Calculated properties

When those unreacted O-H bonds that were held in place (4 per cell) around the step O-H* + AlMe3 → O-AlMe2* + CH4 on hydroxylated (-111) surface of monoclinic HfO2 with 2.3 terminal OH/nm² and 2.3 bridging OH/nm² (supercell cross-section 1.3 nm²) is calculated with finite-field PBEsol (remark: not checked against measurements; the product may have lower forms; each bond is taken as a local mode), the combined infrared band strength of their stretches following the step, for polarisation normal to the surface is 82 km/mol.